Q: What does r2SCAN+rVV10 give for HNMe2 adsorbed on bare β-Ga2O3(010) (coverage 0.73 per nm², intact) (remark: the surface is metastable, as it has a lower form)?
A: The d_min(N_ads-Ga_surf) is 2.01 Å, the shortest H···O hydrogen-bond distance (adsorbate N-H donor) is 2.09 Å, the largest change in carbon-nitrogen bond length on adsorption is 0.027 Å, the largest change in nitrogen-hydrogen bond length on adsorption is 0.017 Å and the largest change in carbon-hydrogen bond length on adsorption is -0.012 Å.

Task: estimate the r2SCAN+rVV10 result for SiH3(NMe2) adsorbed on bare GaAs(110) (coverage 0.74 per nm², intact).
Answer: d_min(N_ads-Ga_surf) 2.18 Å, largest change in silicon-nitrogen bond length on adsorption 0.087 Å, largest change in carbon-nitrogen bond length on adsorption 0.037 Å and largest change in silicon-hydrogen bond length on adsorption -0.013 Å

Task: estimate the r2SCAN+rVV10 result for SiMe3(NMe2) adsorbed on bare GaN(10-10) (molecular adsorbate, areal density 1.01 nm⁻²) (remark: at best metastable, as a reacted form is lower in r2SCAN+rVV10).
Answer: d_min(N_ads-Ga_surf) 2.11 Å, largest change in silicon-nitrogen bond length on adsorption 0.115 Å, largest change in carbon-nitrogen bond length on adsorption 0.040 Å and largest change in silicon-carbon bond length on adsorption -0.022 Å